Computed values

* NiCrO3 [P-1]: r2SCAN+U shear modulus 100 GPa, Young's modulus 257 GPa
* Ho6Ni2Ga [Immm]: r2SCAN meta-GGA bulk modulus 64 GPa
* Rb3InAs2 [Ibam]: HSE06 hybrid DFT computed least direct gap 1.06 eV
* Ti3Ta3C4N2 [P-3m1], (01-13) surface: r2SCAN meta-GGA surface energy 1.94 J/m2
* LiYMgWN4 [I-4]: r2SCAN, of the electrons alone, at long wavelengths birefringence 0.133, refractive index 2.457
* WRe2C2(10-13) surface [P63/mmc]: r2SCAN meta-GGA surface energy 3.83 J/m2
* In2GeSiSe2 [R3m]: HSE06+D3 computed least direct gap 1.23 eV, density 5.26 g/cm³
* Fe2O(CO2)F4 [P21/c]: r2SCAN+U+rVV10 bulk modulus 29 GPa
* YMg5Rh [Cmcm]: DFT (PBEsol) bulk modulus 53 GPa
* MgZr7O15(10-1) surface [P-1]: r2SCAN meta-GGA surface energy 1.21 J/m2
* Cs4CuCdSnAs [Pmma]: r2SCAN meta-GGA formation energy -0.34 eV/atom
* TiNb3 [P2/m]: r2SCAN meta-GGA magnetic moment 0.00 μB/atom
* Cu(BF4)F [P212121]: r2SCAN+U+rVV10 volume 11.0 Å³/atom
* TlAlO3 [P63/mmc]: HSE06 hybrid DFT computed band gap 2.31 eV
* Ni3BeSi4 [R-3m]: r2SCAN meta-GGA resistivity at 300 K of a square wire 8 nm wide in r2SCAN 25.4 μΩ cm
* Pb2HfGeO6 [R3m]: HSE06 hybrid DFT computed band gap 3.89 eV
* TlCd4O4(321) surface [I4/m]: DFT (PBEsol) surface energy 0.48 J/m2
* cubic elpasolite Cs2NaYF6: r2SCAN meta-GGA magnetic moment 0.00 μB/atom
* CaOs6Si4 [P-6m2]: a learned potential, quasi-harmonic to first order, on a structure that the potential relaxed and DFT didn't thermal expansion along c at 300 K by a learned potential -12.8 10⁻⁶/K
* In4As3Te [I-42m]: r2SCAN+rVV10 density 5.43 g/cm³, energy above competing phases 109 meV/atom, cohesive energy 3.06 eV/atom, states at Fermi level 0.30 per eV per atom
* CoNi4 [I4/m], transition: Curie: r2SCAN linear response mean-field Curie temperature by linear response 1529 K, Curie-Weiss temperature by linear response 1529 K, magnon bandwidth by linear response 218 meV
* Sc2CdZn [Fm-3m], spin-orbit: if heavy: r2SCAN meta-GGA phonon-limited resistivity at 300 K along the best direction in r2SCAN, with any correction for spin-orbit coupling 19.99 μΩ cm, ratio of the highest to the lowest resistivity by direction in r2SCAN, with any correction for spin-orbit coupling 1.00, phonon-limited resistivity at 77 K by Ziman's formula in r2SCAN, with any correction for spin-orbit coupling 3.41 μΩ cm, rise of the phonon-limited resistivity with temperature at 300 K in r2SCAN, with any correction for spin-orbit coupling 0.358 % per K, Drude lifetime of the electrons at 300 K in r2SCAN, with any correction for spin-orbit coupling 12.2 fs, plasma energy in r2SCAN, with any correction for spin-orbit coupling 4.47 eV
* BeGa2O4 [I-42d]: r2SCAN meta-GGA mean linear thermal expansion at 300 K in the full quasi-harmonic approximation by r2SCAN 2.6 10⁻⁶/K, share of the positive part of the expansion at 300 K that modes with a negative Grüneisen parameter cancel, by r2SCAN 27 %
* ZnGaGeN3 [P21]: r2SCAN meta-GGA density 6.08 g/cm³, energy above competing phases 14 meV/atom, cohesive energy 4.16 eV/atom
* Ba4Cu7Sn19 [I-43m]: r2SCAN+rVV10 computed band gap 0.00 eV
* In4AsSe3 [Pm-3m]: r2SCAN meta-GGA density 6.55 g/cm³, energy above competing phases 118 meV/atom, cohesive energy 2.99 eV/atom, states at Fermi level 0.35 per eV per atom
* Ag2BeGeTe4 [I-4]: r2SCAN+rVV10 shear modulus 19 GPa, Young's modulus 51 GPa
* Ag2Ti2VO6(PO4) [Pna21]: r2SCAN+rVV10 computed band gap 2.35 eV
* Mg2PdO4 [Cmmm], wavelength: 193: HSE06 with independent particles, at long wavelengths long-wave refractive index by independent particles on HSE06's bands 2.16, long-wave birefringence by independent particles on HSE06's bands 0.205
* Na14Ho13F53 [P1]: r2SCAN0 density 5.61 g/cm³, energy above competing phases 27 meV/atom
* Li2ZnAl2(CN2)5(310) surface [C222]: r2SCAN meta-GGA surface energy 0.70 J/m2
* ordered CdSb0.5As1.5 [C2]: HSE06 hybrid DFT computed least direct gap 1.39 eV